compound & symmetry & method & result \\
\hline
InHg2NaBr4 & P1 & HSE06 & computed Eg 2.84 eV \\
C16H18S2 & P-1 & r²SCAN+rVV10 & bulk modulus 12 GPa \\